Task: estimate the DFT-HSE06 result for a substitutional B impurity at the N site (BN) (site 3 of 3) in Sc4HfN5 (space group Immm, No. 71) (10% B substitution).
Answer: electronic density of states near the Fermi level (within about 0.4 eV) 0.123 states/eV per atom

Q: What does MACE-MPA-0 (machine-learned potential) give for neutral interstitial Ga (Ga(i)) in GaAl6BN8 (space group F-43m, No. 216) (vs. pure elements, 32 atoms/cell)?
A: The defect formation enthalpy ΔHf is 3.8 eV.

Task: estimate the DFT-PBEsol result for PtPdIn (space group C2/m, No. 12).
Answer: θD^el 265.4 K

Task: estimate the DFT-r2SCAN result for a substitutional Pb impurity at the In site (PbIn) (site 2 of 4) in HgIn4As4Se (space group R3m, No. 160) (25% Pb substitution).
Answer: theoretical electronic gap between occupied and empty levels 0.000 eV

Task: estimate the HSE12 result for a substitutional Se impurity at the I site (SeI) in BaTeI (space group C2/m, No. 12) (1-in-10 replacement) (remark: doubtful).
Answer: total spin moment per cell 1 μB

Task: estimate the DFT-PBEsol result for In2TaNbO8 (space group P2, No. 3).
Answer: low-frequency dielectric constant 19

Task: estimate the DFT-PBEsol result for neutral interstitial Se (Se(i)) in NaCrSe2 (space group P-3m1, No. 164) (36 atoms per supercell).
Answer: total spin moment per cell 27 μB and maximum atom-resolved spin moment 2.913 μB

Task: estimate the DFT-r2SCAN result for a neutral Ir vacancy (site 1 of 2) in Ir2Ni (space group Pnma) (24-atom cell).
Answer: electronic density of states near the Fermi level (within about 0.4 eV) 1.283 states/eV per atom

Q: What does HSE06@PBE give for a 2D form of In3GaSe2S2 (space group Pm, No. 6) (2 monolayers) (remark: doubtful)?
A: The electron affinity is 4.5 eV.

Q: What does GW (G₀W₀@HSE06) give for a neutral vacancy on the O sublattice (VO) (site 1 of 3) in YGaO3 (space group C2/c, No. 15) (40 atoms per supercell)?
A: The theoretical widest band gap in the vicinity of the Fermi level is 4.978 eV and the theoretical electronic gap between occupied and empty levels is 4.978 eV.

Q: What does SevenNet-l3i5 (machine-learned potential) give for BaGdO2 (space group R-3m, No. 166)?
A: The VRH shear modulus G is 42.34 GPa, the E_VRH is 108.8 GPa, the C11 is 157.4 GPa, the C12 is 56.75 GPa, the C13 is 52.52 GPa and the C33 is 125.9 GPa.

Q: What does DFT-r2SCAN give for HfZrAg (100) (space group P4/nmm, No. 129) (t_film = 6.2 Å)?
A: The mean nearest-neighbour distance is 2.949 Å, the distance between the top and bottom atomic planes of the slab is 4.543 Å and the shortest interatomic distance d_min is 2.860 Å.

Task: estimate the MS-B86bl result for a neutral vacancy on the Si sublattice (v(Si)) (next to 8 Mo, 1 Ta and 1 V) in TaVMo8Si6 (space group C2, No. 5) (vs. pure elements, 32 atoms/cell) (remark: doubtful: it includes the strain energy of another functional's geometry).
Answer: defect formation enthalpy ΔHf 3.3 eV

Task: estimate the DFT-HSE06 result for In8P2SnAs5 (space group P2, No. 3) (near pair).
Answer: theoretical electronic gap between occupied and empty levels 0.000 eV

Task: estimate the optB88-vdW result for a neutral Au-on-Mg antisite (AuMg) in MgAu2O4 (space group C2/c, No. 15) (vs. pure elements, 28 atoms/cell) (remark: doubtful: it includes the strain energy of another functional's geometry).
Answer: defect formation enthalpy ΔHf 6.7 eV

Q: What does rev-vdW-DF2 give for La8P4Se3 (space group C2/m, No. 12)?
A: The electronic density of states near the Fermi level (within about 0.4 eV) is 0.609 states/eV per atom.